Formula  Symmetry  Case  Theory  Remark  Result
TiSiC₂  P3m1, trigonal  neutral point defect Va_C (site 2 of 6), 36-atom cell, from the pure elements  MACE-MPA-0 (machine-learned potential)  -  formation energy 0.80 eV
MgCdZn2Sn2O8  Pm  -  HSEsol  -  calculated band-gap energy 2.37 eV
Li2SrGeS4  I-42m  Cl substituting for S, under +0.8% of biaxial strain in the (001) plane, 25% Cl  r²SCAN  doubtful: it relaxed to a cell whose proportions differ from the given one's by over 8%  net spin magnetisation per cell 1 Bohr magnetons; maximum spin magnetic moment on a single atom 0.194 Bohr magnetons
Ta2Mo3  Fmmm  -  EAM (force field)  -  average volume per atom 16.5 Å3/atom
Mg₃Sn(0001) surface  P6₃/mmc, hexagonal  13.0 Å film  GGA-PBE  doubtful  DOS near E_F (about ±0.2 eV) 0.386 states/eV per atom
Ba₂Ag₂PBi(112̄0) surface  P6̄m2, hexagonal  9.4 Å film  r2SCAN+D3(BJ)  -  electron affinity (EA) 2.84 eV
SrSnO₃ (strontium stannate)  R3̄, rhombohedral  point defect Al_Sn, 1 in 6  AM05  -  net spin magnetisation per cell 1 Bohr magnetons; maximum spin magnetic moment on a single atom 0.163 Bohr magnetons
Tl₄CdOCl₄  I4/mmm, tetragonal  neutral point defect Va_Tl, 30-atom cell  WC  -  net spin magnetisation per cell 1 Bohr magnetons; maximum spin magnetic moment on a single atom 0.252 Bohr magnetons